Formula  Space group  System  Method  Average DOS within approximately ±0.4 eV of the Fermi level [states/eV per atom]
Sr2Pt4Zn3In  P-4m2  Ga substituting for In, substituted fraction x = 1/4  DFT (PBEsol)  0.351